Computed values

| formula | system | theory | remark | ΔGRC relative to isolated reactants (T = 25 °C) [kJ/mol] | Gibbs energy of the addition intermediate at 25 °C measured from the isolated reactants [kJ/mol] | relative free energy ΔG of transition state 2 (3 H transfers accompanying Si–O formation and rupture of Si–Si and O–O) at 25 °C with the separated reactants taken as zero [kJ/mol] | ΔG(separated reactants → product complex) at 25 °C [kJ/mol] |
|---|---|---|---|---|---|---|---|
| oxidation of the Si-Si bond of Si(SiH₃)₂F-SiH₃ (Si cluster model) by peracetic acid(aq) with HF(aq) | 3 extra explicit H2O, preassociated etchant at 1 mol/L, multistep oxidation | ωB97M-V/SMD//B3LYP-D4 | this method missed its lab check | 19.6 | 42.7 | 83.7 | -503.6 |